Calculated properties

ordered Hf0.4Zr0.6N (R-3m, rhombohedral), +3% biaxial (0001) strain at constant perpendicular cell length | DFT-PBE | density of states within about 0.2 eV of the Fermi level 0.353 states/eV per atom | energy relative to the unstrained cell 36.42 meV/atom | mean in-plane stress, positive in tension 15.52 GPa